Simulation summary

Calculations on an In atom (bonded to 6 O at 2.07 to 2.62 Å) in low-density amorphous InGaZnO4 (4.75 g/cm³) (defect-free, quenched sample 5) with r²SCAN with semicore states (remark: such values missed their lab check, which had only other elements; a learned potential made the glass) yield a quadrupole coupling C_Q of ¹¹⁵In of 383 MHz.